With r²SCAN, we obtain for Hf2FePdSb2 [No. 122] a bulk over shear modulus of 2.01, a longitudinal sound speed of 4.74 km/s, a transverse sound speed of 2.59 km/s, a mean sound speed of 2.89 km/s, a Debye temperature of 318 K and a minimum lattice thermal conductivity of 0.76 W/(m K). Calculations on KH2PO4 [I-42d] with r²SCAN yield a nearest neighbours (H–O) of 1.20 Å, a nearest neighbours (P–O) of 1.54 Å and a nearest neighbours (K–O) of 2.82 Å. With r2SCAN+rVV10, we obtain for Zn2In2S5 [P63mc] a distance to the next valence band of 0.00 eV. With r²SCAN, we obtain for CaZn2Sn2 [No. 12] a formation energy of -0.31 eV per atom. With r2SCAN+U, we obtain for LiCrW2O8 [C2/c] an elastic constant (C11) of 205 GPa, an elastic constant (C12) of 86.4 GPa, an elastic constant (C13) of 81.8 GPa, an elastic constant (C22) of 208 GPa, an elastic constant (C23) of 81.4 GPa and an elastic constant (C33) of 277 GPa. With r²SCAN, we obtain for Sc2Ni3Ge [No. 166] a nearest neighbours (Ni–Ge) of 2.43 Å and a nearest neighbours (Sc–Ni) of 2.86 Å. Calculations on Rb3Tl3SrBr8 [No. 166] with r2SCAN+rVV10 shifted to the HSE06 gap yield an onset of direct absorption at 1 per μm of 4.68 eV, a calculated onset above band gap of 0.23 eV, an onset of direct absorption at 10 per μm of 5.16 eV, a direct absorption at 589 nm of 0.00 per μm and an efficiency of an ideal solar cell 0.5 μm thick by direct absorption of 0.0 %. Calculations on CaY4Bi5 [No. 71] with r2SCAN+rVV10 yield a formation energy of -1.07 eV per atom. With r2SCAN+rVV10 shifted to the HSE06 gap, we obtain for AlSe [No. 160] a refractive index at long wavelengths of 2.50, an electronic permittivity of 6.26, a refractive index at 589 nm of 2.69, a birefringence at long wavelengths of 0.127, a birefringence at 589 nm of 0.157 and an onset of direct absorption at 1 per μm of 3.07 eV. With r²SCAN, we obtain for HoPd3S4 [No. 223] a volume of 18.4 Å³ per atom. Calculations on EuCuBi [No. 194] with r2SCAN+rVV10 yield a states at Fermi level with spin-orbit coupling of 0.32 per eV per atom. Calculations on Mg6CuGa [No. 139] with r²SCAN yield an interband ε2 (3 eV) of 3.9 and an interband ε2 (5 eV) of 1.5. With r²SCAN, we obtain for Ba4Sr5Ir [No. 139] a bulk modulus of 11 GPa. With HSE, we obtain for chalcopyrite BeSiN2 a calculated band gap of 4.87 eV. With r2SCAN+rVV10, we obtain for ZnGa2TeSe3 [No. 1] an elastic constant (C11) of 66.1 GPa, an elastic constant (C12) of 32.0 GPa, an elastic constant (C13) of 34.9 GPa, an elastic constant (C22) of 65.0 GPa, an elastic constant (C23) of 34.7 GPa and an elastic constant (C33) of 68.4 GPa. Calculations on MnHfO4 [No. 13] with r2SCAN+U yield a mean spins with what they induce (Mn) of 3 μB. With r²SCAN, we obtain for Al10Si2O19 [Cmc21] an electron effective mass of 0.54 electron masses. With r2SCAN+rVV10, we obtain for Ca2PdSb2 [No. 12] a unscreened plasma energy of free electrons of 2.98 eV, a least unscreened plasma energy over polarisations of 2.01 eV, a lowest plasmon of 13.13 eV, a sunlight absorbed by an opaque piece of 56 %, a daylight through a 10 nm film of 38 % and a width of hyperbolic range of 0.00 eV. Calculations on InPuSn2Cl8 [No. 2] with r2SCAN+U yield an other spins edge below the valence band top of 0.25 eV and an other spins edge above the conduction band bottom of 1.34 eV. Calculations on Co3P6O20 [No. 20] with r2SCAN+U yield an electron density of states mass of 8.4 m_e, an effective density of conduction states at 300 K of 6.1e+20 per cm³, a distance to the next conduction band of its spin of 0.00 eV, a distance to the conduction bottom of the other spin of 0.98 eV, a hole mass of 5.7 m_e and a hole density of states mass of 2.8 m_e. With r²SCAN, we obtain for ZrIrSn [P-62c] a colour CIELAB (L*) of 77, a colour CIELAB (a*) of -2, a colour CIELAB (b*) of 5 and a colour CIELAB (C*) of 5. Calculations on C18H26N6O10 [P-1] with r2SCAN+rVV10 yield an electrons per atom (filled shells, C 2p) of 2.6, a band centre from the valence band top (filled shells, C 2p) of -5.07 eV, an electrons per atom (filled shells, H 1s) of 0.6, a band centre from the valence band top (filled shells, H 1s) of -5.70 eV, an electrons per atom (filled shells, O 2p) of 4.7 and a band centre from the valence band top (filled shells, O 2p) of -3.08 eV. Calculations on LaIrBr [No. 164] with r2SCAN+rVV10 yield a volume of 28.8 Å³ per atom. Calculations on Ca2LaFe3O8 [No. 26] with r2SCAN+U yield a field gradient Vzz (Ca) of 2.98 ×10²¹ V/m², a field gradient's asymmetry (Ca) of 0.68, a quadrupole coupling size (Ca) of 2.94 MHz, a highest NQR line (Ca) of 0.599 MHz, a field gradient Vzz (La) of -9.90 ×10²¹ V/m² and a field gradient's asymmetry (La) of 0.11. With r²SCAN, we obtain for HfZrNiP [P21/m] a mean Bader charge (Hf) of 1.50 e, a mean Bader charge (Zr) of 1.51 e, a mean Bader charge (Ni) of -1.35 e and a mean Bader charge (P) of -1.66 e. Calculations on ScMg [No. 129] with r²SCAN yield a states at the Fermi level per eV per atom of its element (Sc 3d) of 0.79. Calculations on BePH [No. 12] with r2SCAN+rVV10 yield an electron mass within layers of 0.54 m_e, an electron density of states mass of 0.96 m_e, an effective density of conduction states at 300 K of 2.4e+19 per cm³, a distance to the next conduction band of 0.45 eV, a hole mass of 1.8 m_e and a hole mass within layers of 1.4 m_e. Calculations on Y2ScSbO7 [Imma] with r²SCAN yield an energy above hull of 0.0 meV/atom, a cohesive energy of 6.38 eV/atom, a density of 5.47 g/cm³ and a formation energy with spin-orbit coupling of -3.220 eV/atom. Calculations on Ca4BiNSe [No. 63] with r2SCAN+rVV10 yield an electron mass (along c) of 0.27 m_e, an electron mass (along a) of 0.30 m_e and an electron mass (along b) of 1.1 m_e. With r²SCAN, we obtain for LaNiRh [No. 187] a resistivity times mean free path along worst axis of 50.5 ×10⁻¹⁶ Ω m². With r²SCAN, we obtain for Zr2Ni2Sn [No. 136] a resistivity times mean free path along worst axis of 30.7 ×10⁻¹⁶ Ω m². With r²SCAN, we obtain for Ca2PtAl3 [No. 166] a permittivity at 633 nm (ε1) of -11 and a permittivity at 633 nm (ε2) of 15.